First-principles data

Ca1 Cu1 F5 (No. 15), O_F (site 1 of 3), 5% O-doped by SOGGA11 (remark: not the ground state; doubtful: the moment doesn't fit the electron count, so bands are partly filled on this k-mesh) -> M_tot per cell 6.497 Bohr magnetons, largest local magnetic moment (spin contribution) 0.871 Bohr magnetons
KCaClBr2 (Cmcm), (100) surface, 8.4 Å film by r2SCAN meta-GGA -> ionization potential (IP) 6.2 eV
Co7 Ge6 Zr4 (No. 229), V_Zr^0, 34-atom simulation cell, with respect to the elemental phases by SevenNet-0 (machine-learned potential) -> formation energy 3.2 eV
Ca2MgS3 (Immm), (100) surface, 11.6 Å film by r2SCAN meta-GGA -> ionization potential (IP) 4.8 eV
Ga1 In1 Mg1 O6 Zn2 (No. 6) by DFT (PBEsol) -> average electron effective mass 0.20 mₑ
SrHfO3 (Cmcm), Ag substituting for Sr (4-fold site), 1 in 8 by r2SCAN meta-GGA -> ΔE_sub 7.6 eV
As1 Ca2 H1(001) surface (No. 129), 8.1 Å thick film by DFT-LDA -> calculated electronic band gap 1.4 eV
Al5 As5 Sc1 Se1 (No. 1) by r2SCAN meta-GGA -> longitudinal acoustic velocity (polycrystalline average) 5.866 km/s, transverse elastic wave velocity in the polycrystal 3.412 km/s, elastic-constant Debye temperature T_D 423.5 K
Mo1 Ni2(001) surface (No. 139), 5.4 Å thick film by DFT-LDA -> calculated electronic band gap 0.0 eV
Ca4 Pt3 (No. 166), V_Ca^0 (5-fold site), 28 atoms per supercell by r2SCAN meta-GGA -> mean density of states in a window of roughly ±0.4 eV centred on E_F 0.319 states/eV per atom
Au2 Cu1 Sn3 (No. 149), Cu_Au^0 (next to 2 Cu and 6 Sn), 36-atom simulation cell, with respect to the elemental phases by HSE06 hybrid DFT (remark: doubtful: it includes the strain energy of another functional's geometry) -> formation energy 0.3 eV
Ga2Al4AsSb5 (P3m1), Pb substituting for Al (site 2 of 4), 1 in 16 by DFT-LDA (remark: doubtful: the moment doesn't fit the electron count, so bands are partly filled on this k-mesh) -> M_tot per cell 0.551 Bohr magnetons, largest local magnetic moment (spin contribution) 0.126 Bohr magnetons